First-principles data

Calculations on orthorhombic GeSeS(110) (space group I2$_1$2$_1$2$_1$, No. 24) with r2SCAN yield a surface formation energy of 0.42 J m-2.